First-principles data

Within r2SCAN+rVV10, Mg2Al2Se4S [P3m1] is found to have a calculated density of 3.69 g/cm3, an E_hull (compound itself excluded from the hull) of 10 meV/atom and an atomisation energy per atom of 4.04 eV per atom.

Within r2SCAN+rVV10, the Ca-Ir-Ga compound Ca2Ir2Ga [C2/c] is found to have a calculated density of 8.64 g/cm3, an E_hull (compound itself excluded from the hull) of 6 meV/atom, an atomisation energy per atom of 5.13 eV per atom and a N(EF) of 0.52 per eV per atom.